Si(OEt)4 adsorbed on bare monoclinic HfO2(-111), molecular adsorption, coverage 0.76 nm⁻² / r2SCAN+rVV10 / shortest adsorbate–surface O–Hf distance: 2.23 Å / shortest adsorbate–surface Si–O distance: 1.74 Å / largest change in Si-O bond length on adsorption: 0.121 Å / largest change in C-O bond length on adsorption: 0.024 Å
Σ37 (750)[001] symmetric tilt grain boundary in bcc Mo / DFT-PBEsol (remark: the same calculation in r2SCAN missed its lab check) / specific grain boundary energy: 1.691 J m⁻²
the gas-phase reaction PH2(OtBu) → PH + tBuOH / transition-state theory on ωB97M-V//PBE0-D3(BJ) (remark: not checked against measurements; the products need a change of spin) / log10(k∞/s⁻¹) at 200 °C: -15.2 / log10(k∞/s⁻¹) at 300 °C: -10.1 / log10(k∞/s⁻¹) at 400 °C: -6.5
cubic BAs (space group F-43m), Sn on As's site, charge -1, no free-carrier scattering, 1e20 defects/cm³ / HSE06 (partly with r2SCAN force constants) + T-matrix and Boltzmann transport (remark: the same calculation in r2SCAN missed its lab check on dopants that give free carriers) / avg. phonon-defect scattering rate (ΔM only, f = 1.5 THz): 0.083 ns⁻¹ / avg. phonon-defect scattering rate (ΔM only, f = 2 THz): 0.31 ns⁻¹ / avg. phonon-defect scattering rate (ΔM only, f = 3 THz): 2.7 ns⁻¹ / avg. phonon-defect scattering rate (ΔM only, f = 4 THz): 24 ns⁻¹ / avg. phonon-defect scattering rate (ΔM only, f = 6 THz): 27 ns⁻¹ / avg. phonon-defect scattering rate (ΔM only, f = 8 THz): 25 ns⁻¹
reaction Ti(N(CH3)2)3(Cp)* → Ti(N(CH3)2)3* + (Cp)* on Si-terminated C54-TiSi2(111) / harmonic transition-state theory on RPBE//rev-vdW-DF2 (remark: a much lower path may exist; DFT didn't follow the whole path) / log10 of the reactive uptake coefficient per gas-surface collision at T = 300 °C: -22.7
α-quartz SiO2(0001) slab at a geminal hydroxyl coverage of 9.7 OH/nm², etch step (*O)2SiCl2 + Cl2(g) → (*O)SiCl3 + *OCl (Cl2 breaking the Si-O back bond), 1.44 nm² surface cell / r2SCAN+rVV10 / interatomic distance between the newly bonded Si and Cl atoms in the product: 2.14 Å / interatomic distance between the newly bonded O and Cl atoms in the product: 1.68 Å
a regular In-O bond near the interface of amorphous SiO2 on amorphous InGaZnO4 (model 2), 0.4 Å into the amorphous SiO2 from interface 1, total charge 0, reaction: In-O + H2O → In-OH + H-O / r2SCAN + harmonic transition-state theory (remark: one path at one site in one model; the bonds that change differ from those named; an end point may not be fully relaxed; the path dips below its end; only H's modes are counted, with one too many at the saddle; no tunnelling; not checked against measurements) / deuterium kinetic isotope effect (k_H/k_D) for the backward reaction at 125 °C: 1.2 / deuterium kinetic isotope effect (k_H/k_D) for the backward reaction at 400 °C: 1.1
O interstitial in amorphous In-Ga-Zn-O (In:Ga:Zn = 3:1:1), site optimized at q = 0 to a peroxide unit, with In neighbors 2.26, 2.29 and 2.31 Å from one O and 2.27 and 2.28 Å from the other / DFT-r2SCAN (remark: a learned potential made the glass; not checked against measurements, and a related check on crystals missed; one site in one model) / ε(0/2-) − E_v: 0.88 eV